Task: estimate the HSE result for C₆H₁₂O₁₂·2H₂O (space group #2).
Answer: calculated bandgap 6.85 eV

Task: estimate the HSE result for CrIn₂ScS₆ (space group #146).
Answer: calculated bandgap 2.46 eV

Q: What does HSE give for BiCa₃Br₃ (space group #221)?
A: The calculated bandgap is 2.40 eV.

Task: estimate the HSE result for Ca6Pb2NF (space group Fm-3m).
Answer: calculated bandgap 0.64 eV

Task: estimate the r²SCAN+rVV10 result for Bi₄In₂YBa₂ (space group #12).
Answer: calculated bandgap 0.00 eV

Experiment gives InPdCe (P-62m) a band gap of 0 eV (a metal, no gap).
Task: estimate the r²SCAN result for InPdCe (space group #189).
Answer: calculated bandgap 0.00 eV

Task: estimate the HSE result for BaCaAl4O8 (space group P-31m).
Answer: calculated bandgap 6.32 eV

Task: estimate the HSE result for C₆H₆O₄ (space group #11).
Answer: calculated bandgap 5.74 eV

Measurements on FeP4 (monoclinic, P21/c) find a band gap of 0.32 eV (300 K, thermal gap, twice the resistivity activation energy, resistivity vs temperature).
Q: What does HSE give for iron tetraphosphide (FeP₄) (space group #15)?
A: The calculated bandgap is 1.91 eV.

Task: estimate the r²SCAN result for Fe₂LaSi₂ (space group #139).
Answer: calculated bandgap 0.00 eV

Q: What does HSE give for Ir₄Co₂Fe₃ (space group #12)?
A: The calculated bandgap is 0.00 eV.

Task: estimate the HSE result for lanthanum zirconate pyrochlore.
Answer: calculated bandgap 5.60 eV